Calculated properties

When missing O atom with H added, near the boundary of amorphous La2O3 on amorphous SiO2 (distance from interface 1 into the amorphous La2O3: 1.8 Å) is calculated with TASK (remark: one site in one model; a metastable level in HSE06; the passivant doesn't stay bonded at the defect; a nearby site is lower; a lower state of another sort isn't counted; includes a wider rearrangement of the stack; an unsure charge correction; the same calculation in HSE06 missed its lab check), the ε(+3/+2) − E_VBM, a-La2O3 is 3.52 eV and the ε(+2/+1) − E_VBM, a-La2O3 is 1.27 eV.
We ran TASK on hydrogen interstitial close to the amorphous La2O3/amorphous HfO2 interface (site in a-La2O3 at 0.7 Å from interface no. 1, bound to 1 O in the +1 state and to 1 Hf plus 2 La in the -1 state) (remark: one site in one model; a metastable level in HSE06; not converged with the cell's size; the same calculation in HSE06 missed its lab check) and found that its ε(0/-1) − E_VBM, a-La2O3 is 0.42 eV.